| crystal | symmetry | functional | orientationally averaged effective hole mass (harmonic average) [m_e] | arithmetic mean of the Voigt and Reuss shear moduli [GPa] | aggregate Young's modulus Y (VRH) [GPa] | enthalpy of mixing ΔH$_{mix}$ from the R$\bar{3}$m end members BaTl$_2$S$_2$ and SrTl$_2$S$_2$ [meV atom⁻¹] | Poisson's ratio (Hill) | polycrystalline longitudinal elastic wave velocity v$_l$ [km/s] |
|---|---|---|---|---|---|---|---|---|
| monoclinic BaSrTl$_4$S$_4$ | P2/m, monoclinic | r2SCAN+rVV10 | 0.368 | 16.42 | 41.52 | 4.318 | 0.265 | 2.809 |